First-principles data

HfZrSi2 in Pmmm was studied in DFT (PBE), where its E_f equals -0.51 eV per atom.

Within GLLB-SC, a sheet of Bi2Sb2S3Te2Se is found to have an average electron effective mass of 0.19 m_0.

HfMoC2 in R-3m was studied in DFT (PBEsol), where its E_f equals -0.54 eV per atom.

Within GFN1-xTB (tight binding), GeSi8C in Imm2 (+1.12% shear strain between [010] and [100]) is found to have a ΔE vs. the undeformed cell of 0.280 meV per atom and a stress in shear of 0.409 GPa.